DFT results

Formula; Space group; System; Theory; Result
S; R-3m; at 1.5 GPa; r²SCAN+D3(BJ)+SOC; density of states within about 0.2 eV of the Fermi level 0.303 states/eV per atom
Fe2CuInS4; #121; -; GGA-PBEsol; volume 18.7 Å³ per atom
GaV2B; #194; -; HSE06 hybrid DFT; volume 12.2 Å³ per atom
Ta2HfS2Se4; #156; +4.5% biaxial (0001) strain at constant perpendicular cell length; HSE06+D3(BJ); density of states within about 0.2 eV of the Fermi level 0.405 states/eV per atom